Simulation summary

Calculations on InGa3Se4 (P3m1) with PET-OMat-S+D3(BJ) (machine-learned potential) yield a cell volume per atom of 26 Å³/atom.